Computed values

- MnFeCo3Ni3 [P4mm]: r2SCAN+rVV10 volume per atom 11 A^3/atom
- CdIn2GeO6 [P-6m2], at 7.5 GPa: DFT-r2SCAN volume per atom 12 A^3/atom